Calculated properties

* OH-covered m-HfO2(-111) (terminal hydroxyls: 2.3 nm⁻², bridging hydroxyls: 2.3 nm⁻²), reaction O-H* + HfCp(NMe2)3 → O-Hf(NMe2)3* + CpH (HfCp(NMe2)3 = (cyclopentadienyl)tris(dimethylamido)hafnium), surface cell area 1.31 nm²: ωB97M-V//r²SCAN+rVV10 (remark: not checked against measurements; the gaseous product is hardly bound there) reaction energy before product desorption, relative to the separated reactants -1.82 eV